First-principles data

tolovkite (IrSbS) (P213, #198) by r2SCAN+rVV10 -> net spin moment 0.0 μB per atom
V2In2O7 (Fd-3m, #227) by HSE06 -> net spin moment 0.2 μB per atom
ScBiO4 (P2/c, #13) by r2SCAN+rVV10 -> net spin moment 0.0 μB per atom
β-lithium orthovanadate by r2SCAN -> net spin moment 0.0 μB per atom
AlInSe3 (P61, #169) by r2SCAN+rVV10 -> net spin moment 0.0 μB per atom
Cu4ScLa (P6/mmm, #191) by r2SCAN+rVV10 -> net spin moment 0.0 μB per atom
lead tellurite (P41, #76) by r2SCAN -> net spin moment 0.0 μB per atom
CuKTe2 (P4/nmm, #129) by r2SCAN+rVV10 -> net spin moment 0.0 μB per atom
BeZnTe2 (P-4m2, #115) by HSEsol -> net spin moment 0.0 μB per atom
Ni2KS2 (P-3m1, #164) by r2SCAN (remark: the magnetic order is undecided) -> net spin moment 0.1 μB per atom
MgPd16Si15 (Cm) by r2SCAN -> net spin moment 0.0 μB per atom
SnY24La7O48 (R-3, #148) by HSE06 (remark: the magnetic order is undecided) -> net spin moment 0.0 μB per atom
lithium metagermanate (Cmc21, #36) by r2SCAN -> net spin moment 0.0 μB per atom
Y4Al4O11 (P1) by r2SCAN -> net spin moment 0.0 μB per atom
InCuTeS (I212121, #24) by HSE06+D3 -> net spin moment 0.0 μB per atom
AlIr3U2 (R-3m, #166) by r2SCAN -> net spin moment 0.6 μB per atom